Calculated properties

At the HSE06 level, the neutral tin vacancy in In1 Sn1 Sr2 (space group Fm-3m) (32-atom simulation cell, with respect to the elemental phases) (remark: doubtful: it includes the strain energy of another functional's geometry) shows a ΔEf of 1.43 eV.
According to HSE06, a (001) film of NbV2Ga2 (about 10 Å thick ({110} on the underlying tetragonal axes)) (remark: doubtful) has a WF of 3.19 eV.
At the rev-vdW-DF2 level, a neutral arsenic-on-gallium antisite (site 2 of 2) in Al3 As7 Ga4 (space group P1) (42-atom simulation cell, with respect to the elemental phases) (remark: doubtful: it includes the strain energy of another functional's geometry) shows a ΔEf of 1.99 eV.
At the HSE06 level, a magnesium dopant on a germanium site in pyrite-type GeN2 (x_Mg = 12.5%) shows a calculated widest band gap in the vicinity of the Fermi level of 3.147 eV and a calculated HOMO-LUMO gap of 0.000 eV.
According to LDA, a silicon dopant on an arsenic site in As2 Ba1 Li4 (space group R-3m) (1 of 14 replaced) (remark: doubtful) has a total spin moment per cell of 0.479 μ_B and a maximum spin magnetic moment on a single atom of 0.061 μ_B.
At the PBEsol+U level, Ag1 Cl6 Li1 Mn1 Pb1 (space group R3) shows a maximum spin magnetic moment on a single atom of 4.465 μ_B.
At the PET-MAD-S 1.6 (machine-learned potential) level, Bi2 Pd1 (space group Fm-3m) shows a heat of formation of -0.20 eV per atom.
According to r2SCAN, the (11-20) surface plane of Fe1 Mn1 Ni2 (space group R3m) (slab thickness = 4.9 Å) has a magnetic moment per atom of 2.13 μB per atom.
At the HSE06 level, the (010) surface of SrAgBiSe3 (space group P21/m) (8.4 Å film) shows a calculated bandgap energy of 2.02 eV.
At the MACE-MPA-0 (machine-learned potential) level, Cr1 Mo1 N1 Pd1 W1 (space group Pmmm) shows an enthalpy of mixing ΔH_mix from the P4/mmm end members Mo2CrPdN and W2CrPdN of -1.236 meV/atom.
At the r2SCAN level, the neutral palladium vacancy in Cu5 Pd4 (space group Immm) (27-atom supercell, Cu-rich conditions) shows a ΔEf of 1.25 eV.
At the TM level, 1T-Ta2CS2 (remark: doubtful: it includes the strain energy of another functional's geometry) shows a heat of formation of -1.05 eV per atom.